Computed values

1. KO₆Ru₂Sc (Amm2): GGA-PBEsol density of electronic states g(E) within roughly 0.2 eV on either side of the Fermi level 0.663 states/eV per atom, near-EF spin polarization 17.02 %, max. atomic spin moment ms 0.500 μB
2. Ag3Cu2NiSn2 (Pmm2): r²SCAN density of electronic states g(E) within roughly 0.2 eV on either side of the Fermi level 0.337 states/eV per atom
3. HfN₂Ti (P-6m2), biaxial ε∥ = -2%, (10-10) plane: GGA-PBEsol density of electronic states g(E) within roughly 0.2 eV on either side of the Fermi level 0.652 states/eV per atom, near-EF spin polarization 10.18 %, max. atomic spin moment ms 0.331 μB, mean in-plane normal stress in the tension-positive convention -13.34 GPa
4. TiAlN (P31m): r²SCAN density of electronic states g(E) within roughly 0.2 eV on either side of the Fermi level 0.346 states/eV per atom
5. Ag2B (P42/mnm): PBE+D3(BJ) density of electronic states g(E) within roughly 0.2 eV on either side of the Fermi level 0.370 states/eV per atom
6. C₃Si₅ (Cm), strained +2.25% in shear between [001] and [010]: r²SCAN density of electronic states g(E) within roughly 0.2 eV on either side of the Fermi level 0.100 states/eV per atom, E_strain 2.665 meV atom⁻¹, τ 3.055 GPa
7. Co₃FeNi₃Pt (P-4m2): vdW-DF-cx density of electronic states g(E) within roughly 0.2 eV on either side of the Fermi level 1.150 states/eV per atom, near-EF spin polarization -58.10 %, max. atomic spin moment ms 2.621 μB
8. Al₄CuRu (P4/mmm): GGA-PBEsol density of electronic states g(E) within roughly 0.2 eV on either side of the Fermi level 0.345 states/eV per atom
9. Ge₃S₄Se₂ (P-3m1): optB88-vdW density of electronic states g(E) within roughly 0.2 eV on either side of the Fermi level 0.157 states/eV per atom
10. As₄Cd₂SbTa (Pmm2), in the unit cell of Zn₂SbTaAs₄: r²SCAN (remark: doubtful) density of electronic states g(E) within roughly 0.2 eV on either side of the Fermi level 0.204 states/eV per atom
11. Al₂Ba₃Si₂ (Immm), biaxial ε∥ = -3%, (100) plane: GGA-PBEsol density of electronic states g(E) within roughly 0.2 eV on either side of the Fermi level 0.546 states/eV per atom, E_strain 15.05 meV atom⁻¹, mean in-plane normal stress in the tension-positive convention -2.668 GPa
12. O₄RuTa (Cmmm), in the unit cell of TaNbO₄: LAK density of electronic states g(E) within roughly 0.2 eV on either side of the Fermi level 0.469 states/eV per atom
13. Al₂MnNi₃ (P4/mmm), uniaxial [100] strain of -2.25%, laterally clamped: LDA density of electronic states g(E) within roughly 0.2 eV on either side of the Fermi level 0.582 states/eV per atom, near-EF spin polarization -20.91 %, max. atomic spin moment ms 3.351 μB
14. GeSn₇ (P-43m), biaxial ε∥ = -1.5%, (110) plane: GGA-PBE density of electronic states g(E) within roughly 0.2 eV on either side of the Fermi level 0.088 states/eV per atom, E_strain 3.556 meV atom⁻¹, mean in-plane normal stress in the tension-positive convention -1.147 GPa
15. NbO₆Sr₂Zr (P4/mmm), under an applied pressure of 4 GPa: GGA-PBE density of electronic states g(E) within roughly 0.2 eV on either side of the Fermi level 0.222 states/eV per atom
16. Ge₄TiV (F222): r²SCAN density of electronic states g(E) within roughly 0.2 eV on either side of the Fermi level 0.424 states/eV per atom
17. MoW (P3m1), in the unit cell of TiW: GGA-PBEsol density of electronic states g(E) within roughly 0.2 eV on either side of the Fermi level 1.045 states/eV per atom
18. TaPtTe4 (P2/m): r2SCAN+rVV10 density of electronic states g(E) within roughly 0.2 eV on either side of the Fermi level 0.559 states/eV per atom
19. Al₂NiTa (I4/mmm): r²SCAN density of electronic states g(E) within roughly 0.2 eV on either side of the Fermi level 0.774 states/eV per atom, average vF 2.798 10⁵ m/s
20. NaAs (P4/mmm): PBEsol+D3(BJ) density of electronic states g(E) within roughly 0.2 eV on either side of the Fermi level 0.265 states/eV per atom, average vF 12.15 10⁵ m/s, relative total energy (P212121 phase taken as zero) 51.24 meV atom⁻¹
21. MoN₂Ti (P-6m2), ε_biax = -3% in the (10-10) plane, all other strains zero: GGA-PBEsol density of electronic states g(E) within roughly 0.2 eV on either side of the Fermi level 0.369 states/eV per atom, average vF 2.304 10⁵ m/s, E_strain 50.89 meV atom⁻¹, mean in-plane normal stress in the tension-positive convention -29.05 GPa
22. Co6Pd (C2/m), -2% biaxial strain in the (100) plane: WC density of electronic states g(E) within roughly 0.2 eV on either side of the Fermi level 1.041 states/eV per atom, near-EF spin polarization -70.70 %, max. atomic spin moment ms 1.682 μB
23. Fe4Pd2PtNi (C2/m), on the lattice of Fe4Co2PtNi: GGA-PBE density of electronic states g(E) within roughly 0.2 eV on either side of the Fermi level 0.574 states/eV per atom, near-EF spin polarization -46.96 %, max. atomic spin moment ms 2.738 μB
24. NiW (P4/mmm): r²SCAN density of electronic states g(E) within roughly 0.2 eV on either side of the Fermi level 0.894 states/eV per atom, average vF 4.032 10⁵ m/s
25. CHf₂N₂Ti (P3m1): GGA-PBE density of electronic states g(E) within roughly 0.2 eV on either side of the Fermi level 0.305 states/eV per atom, unscreened plasma energy averaged over polarisation directions 5.900 eV, unscreened plasma energy in the basal plane 6.291 eV, bare c-axis plasma frequency ωp,c 5.029 eV, bulk resistivity × MFP, directional mean 9.988 10⁻¹⁶ Ω m², basal-plane ρλ 8.888 10⁻¹⁶ Ω m²
26. hcp Ir: PBEsol+SOC density of electronic states g(E) within roughly 0.2 eV on either side of the Fermi level 1.167 states/eV per atom, average vF 4.987 10⁵ m/s
27. AgCuMn2Sb2 (P-4m2), +1.5% biaxial strain in the (001) plane: GGA-PBEsol density of electronic states g(E) within roughly 0.2 eV on either side of the Fermi level 0.536 states/eV per atom, max. atomic spin moment ms 3.608 μB, E_strain 1.755 meV atom⁻¹, mean in-plane normal stress in the tension-positive convention 1.137 GPa
28. Fe₃Ga₂Mn₃ (C2/m), biaxial ε∥ = +2.4%, (010) plane: GGA-PBEsol density of electronic states g(E) within roughly 0.2 eV on either side of the Fermi level 0.937 states/eV per atom, near-EF spin polarization 1.32 %, max. atomic spin moment ms 1.974 μB, E_strain 3.287 meV atom⁻¹, mean in-plane normal stress in the tension-positive convention 1.526 GPa
29. CuFGeP (P4/mmm): LDA density of electronic states g(E) within roughly 0.2 eV on either side of the Fermi level 0.159 states/eV per atom, average vF 11.31 10⁵ m/s
30. Sb4P3Cl3 (Cm): GGA-PBE density of electronic states g(E) within roughly 0.2 eV on either side of the Fermi level 0.422 states/eV per atom
31. NbO₄Ta (Cmmm): GGA-PBE density of electronic states g(E) within roughly 0.2 eV on either side of the Fermi level 0.519 states/eV per atom
32. C₂N₃Ti₅ (C2/m), biaxial ε∥ = +0.5%, (001) plane: LAK density of electronic states g(E) within roughly 0.2 eV on either side of the Fermi level 0.333 states/eV per atom